Simulation summary

| compound | space group | system | method | E_form [eV] |
|---|---|---|---|---|
| TaMn2B4 | Immm | neutral tantalum vacancy, Ta-rich | r2SCAN | 3.18 |
| BaTm6Ge7O24 | P21/m | neutral Ge vacancy, site 4f at 0.26 0.67 0.74, Ge-rich | r2SCAN | 9.19 |
| Hf3Cu4Ge2 | P-62m | neutral Hf vacancy, Hf-rich | r2SCAN | 2.74 |
| Cr2NiB2 | Immm | neutral nickel vacancy, Ni-rich | r2SCAN | 2.04 |
| SrIrIn4 | Pmma | neutral In vacancy, site 2f at 0.25 0.5 0.06, In-rich | r2SCAN | 1.39 |
| CaV4O9 | P4/n | neutral calcium vacancy, Ca-rich | r2SCAN+U | 7.78 |
| potassium chromium(III) sulfate | P-3 | neutral potassium vacancy, K-rich | r2SCAN+U | 5.97 |
| Ag6GeO4(SO4) | I41/amd | neutral silver vacancy, site 8e at 0 0.25 0.11, Ag-rich | r2SCAN | 0.80 |
| BaW2TeO9 | P21 | neutral tungsten vacancy, site 2a at 0.28 0.52 0.26, W-rich | r2SCAN | 12.35 |
| chalcopyrite copper aluminium diselenide | - | neutral copper vacancy, Cu-rich | r2SCAN | 0.23 |
| Sc3AgAu2 | P4/mmm | neutral Au vacancy, Au-rich | r2SCAN | 2.14 |
| SrTi(PO4)2 | C2/c | neutral phosphorus vacancy, P-rich | r2SCAN | 11.62 |